Simulation summary

1. trigonal AlGaInN3 (space group P3m1): PET-OMat-S (machine-learned potential) elastic stiffness constant C44 68.62 GPa, Poisson's ratio νH in the Hill approximation 0.269, estimated Vickers hardness (empirical correlation) 12.42 GPa, longitudinal acoustic velocity (polycrystalline average) 6.880 km s⁻¹, polycrystalline shear wave velocity 3.867 km s⁻¹, elastic Debye temperature θD 548.3 K
2. trigonal ordered Mg0.125Hg0.875S0.75Se0.25 (space group P3m1): PET-MAD-S 1.6 (machine-learned potential) elastic stiffness constant C44 11.51 GPa, Poisson's ratio νH in the Hill approximation 0.380, longitudinal acoustic velocity (polycrystalline average) 3.183 km s⁻¹, polycrystalline shear wave velocity 1.401 km s⁻¹, elastic Debye temperature θD 157.8 K
3. trigonal Mo3N4V (space group P-3m1): PET-OMat-S (machine-learned potential) elastic stiffness constant C44 227.3 GPa, Poisson's ratio νH in the Hill approximation 0.246, longitudinal acoustic velocity (polycrystalline average) 8.691 km s⁻¹, polycrystalline shear wave velocity 5.047 km s⁻¹, elastic Debye temperature θD 780.0 K
4. rhombohedral ordered AgTa0.5Nb0.5O3 (space group R-3): SevenNet-0 (machine-learned potential) elastic stiffness constant C44 49.35 GPa, Poisson's ratio νH in the Hill approximation 0.354, longitudinal acoustic velocity (polycrystalline average) 5.530 km s⁻¹, polycrystalline shear wave velocity 2.630 km s⁻¹, elastic Debye temperature θD 378.9 K
5. MgZnSi2O6 (space group R3): SevenNet-0 (machine-learned potential) elastic stiffness constant C44 54.46 GPa, Poisson's ratio νH in the Hill approximation 0.289, longitudinal acoustic velocity (polycrystalline average) 8.221 km s⁻¹, polycrystalline shear wave velocity 4.478 km s⁻¹, elastic Debye temperature θD 709.9 K
6. cubic CTa (space group F-43m): optB86b-vdW elastic stiffness constant C44 84.47 GPa, Poisson's ratio νH in the Hill approximation 0.345, longitudinal acoustic velocity (polycrystalline average) 5.427 km s⁻¹, polycrystalline shear wave velocity 2.641 km s⁻¹, elastic Debye temperature θD 366.7 K [expt.: CTa (Fm-3m): Poisson's ratio 0.24 (298 K), Debye temperature 489 K (calorimetric, computed per mole of metal atoms only, low-temperature specific heat)]
7. Al2TeSe (space group R3m): MACE-MPA-0+D3(BJ) (machine-learned potential) elastic stiffness constant C44 11.89 GPa, Poisson's ratio νH in the Hill approximation 0.268
8. tetragonal Ba2MnO6Ta (space group P4/mmm): PET-OMat-S (machine-learned potential) elastic stiffness constant C44 85.48 GPa, Poisson's ratio νH in the Hill approximation 0.229, longitudinal acoustic velocity (polycrystalline average) 5.703 km s⁻¹, polycrystalline shear wave velocity 3.382 km s⁻¹, elastic Debye temperature θD 462.1 K